Calculations on interstitial H near the interface of SiO2 on Si0.75Ge0.25(110) strained to Si (0.6 Å into the Si0.75Ge0.25 from interface 2, bonded to 2 Si at charge +1, bonded to 1 Si at charge -1) with TASK (remark: one site in one model; a metastable level in HSE06; the same calculation in HSE06 missed its lab check) yield a +1/0 trap level above the Si0.75Ge0.25 valence band edge of 0.35 eV and a 0/-1 trap level above the Si0.75Ge0.25 valence band edge of 0.04 eV.
With r²SCAN, we obtain for V_Ge near the interface of a pseudomorphic Si0.75Ge0.25 epilayer on Si(001) (in the Si0.75Ge0.25, 3.4 Å away from interface 1, site bonded to 2 germanium and 2 silicon atoms) (remark: one site in one model; includes a wider rearrangement of the stack; the same calculation in HSE06 missed its lab check) a 0/-1 trap level above the Si0.75Ge0.25 valence band edge of 0.26 eV and a -1/-2 trap level above the Si0.75Ge0.25 valence band edge of 0.45 eV.
Calculations on a Si dangling bond (backed by two Si and one Ge) with N in place of the Si near the interface of HfO2/SiO2 on Si0.75Ge0.25(001) strained to Si (0.5 Å into the Si0.75Ge0.25 from interface 1, the upper (001) face of Si0.75Ge0.25 against SiO2) with HSE06 (remark: one site in one model; one charge is only metastable; this method missed its lab check) yield a 0/-1 trap level above the Si0.75Ge0.25 valence band edge of 1.00 eV and a -1/-2 trap level above the Si0.75Ge0.25 valence band edge of 1.10 eV.